DFT results

crystal  space group  system  method  remark  result  measured
chalcopyrite AgInSe2  I-42d  -  HSE06 with spin-orbit coupling  -  calculated band gap 0.8 eV  band gap = 1.18 eV
MnSeO$_{4}$  Pnma  (100) face  HSE06, as a correction to r²SCAN+U+rVV10  about 0.9 eV more on a face of like energy; a learned potential puts a cut that couldn't be used 0.15 J/m² lower  HSE06 ionization potential 7.16 eV; EA (HSE06, most stable surface) 3.53 eV  -
10H-SiC  P3m1  interstitial Be  r²SCAN, against HSE06's band edges  -  donor ionization energy ΔE$_{D}$ from the conduction band edge 0.11 eV; depth of the deepest CTL from the closest band edge 0.41 eV  -
PaZrCo  Fddd  (011) face, ISPIN = 1  r²SCAN  -  γ$_{surf}$ 1.7 J m⁻²  -
NdAg6Zn6  Immm  (010) surface  RPBE  on the NdAg2Zn2 side of (010), next to Ag, Nd and Zn  activation barrier E$_{a}$ for O$_{2}$(ads) dissociation calculated with the RPBE functional 0.23 eV; RPBE dissociative adsorption energy of O$_{2}$ (adjacent fragments) -5.62 eV; O$_{2}$ dissociation TS energy (RPBE) -2.268 eV  -
RbTlSe3  Cmc21  neutral Se vacancy, Se-rich  r²SCAN  -  formation enthalpy 0.6 eV  -
HfTiN$_{2}$  R-3m  -  r²SCAN  -  modulus of rigidity 179 GPa; tensile modulus 441 GPa  -
La-123 (Ba$_{2}$LaCu$_{3}$O$_{7}$)  -  -  a learned potential, on slabs that it relaxed and DFT didn't  -  average surface energy of the equilibrium crystal shape from slabs relaxed with a machine-learned potential rather than DFT 1.064 J m⁻²; Wulff area fraction of the main facet family from slabs relaxed with a machine-learning potential but not with DFT 44 %; equilibrium crystal shape (ECS) flatness (slabs relaxed by ML potential, not DFT) 1.02; Wulff shape elongation (MLIP-relaxed slabs, no DFT relaxation) 1.06; Wulff shape sphericity (MLIP-relaxed slabs, no DFT relaxation) 0.95  -
InGeS$_{3}$  P-31m  -  r²SCAN  -  mean atomic volume 24 Å³/atom  -
Al$_{7}$C$_{3}$N$_{3}$  P6$_{3}$mc  -  r²SCAN  -  bulk modulus B 181 GPa  -
Sc$_{3}$MgC$_{4}$  Immm  -  r²SCAN  -  mean atomic volume 12 Å³/atom  -
Mg$_{3}$TiV$_{16}$O$_{36}$  P1  -  r²SCAN+U  -  mean atomic volume 11 Å³/atom  -